crystal	space group	system	functional	remark	net magnetic moment μ [μB/atom]
rhombohedral Mn2YSi (11-20) surface	R3m	7.7 Å thick film	DFT-PBEsol	doubtful	0.4
Ni2Ru2Co4Si3Ge	Pm	-	hybrid DFT (HSE06)	-	0.6
orthorhombic Pt3Zn5V	Imm2	-	r2SCAN+rVV10	-	0.2
trigonal Ir2YO6	P-31m	-	hybrid DFT (HSE06)	not the ground state	0.3
tetragonal Mn2YB2 (100) surface	I4/mmm	6.9 Å thick film	DFT (r2SCAN)	-	0.9
MnFeNiGa	F-43m	(110) surface, 6.0 Å film	hybrid DFT (HSE06)	-	1.8
trigonal Mn2CdBr6	P-31m	two-dimensional structure, 1 layer thick	rVV10	-	1.1
Ti4CrAlN2	P-6m2	-	DFT (LDA)	-	0.3
orthorhombic OsFe2ZrB2	Cmmm	-	MS-B86bl	-	0.4
IrRu2O6	-	thin film exposing the (0001) face, approx. thickness: 8 Å, orientation: {111} (parent cubic basis), substitution: Se for outermost O	DFT (LDA)	-	0.3
Fe3AlSi2	P4/mmm	(110) surface, 7.8 Å film	DFT (r2SCAN)	-	0.5
orthorhombic CrRuO4	Cmmm	-	DFT-PBEsol	-	0.3
rhombohedral Al2Co3Ti2 (11-20) surface	R3m	5.5 Å thick film	DFT-PBEsol	-	0.1
tetragonal PtPdFe6	P4/mmm	-	DFT (r2SCAN)	doubtful: this method may have relaxed the cell to another structure than the given one	2.3
Nb2Fe	I4/mmm	-	DFT-PBEsol	-	0.2
orthorhombic Fe2GeO5 (001) surface	Cmcm	9.4 Å thick film	hybrid DFT (HSE06)	-	1.0
FeCuO3	R-3	(0001) surface, 4.5 Å film	LDA+U	not the ground state	0.6
YMn2Ga4	I4/mmm	-	HSEsol	-	1.0
PtCo2	-	thin film exposing the (001) face, thickness ~11 Å, Fe replacing the outermost Co atoms	HISS	doubtful: the cells may be in different spin or electronic states, so their differences needn't come from the stated change	1.8
monoclinic Ta2MnS6	C2/m	-	HSE06+D3(BJ)	-	0.1
ErMn2Ge2	I4/mmm	(100) surface, 3.9 Å film	DFT (r2SCAN)	-	2.2
triclinic SnCu2SiF12	P-1	-	TM	-	0.1
tetragonal MoRb2KSe4	I-42m	-	DFT (r2SCAN)	-	0.1
trigonal Ni5Pd (10-10) surface	P-3m1	8.8 Å thick film	DFT (LDA)	-	0.6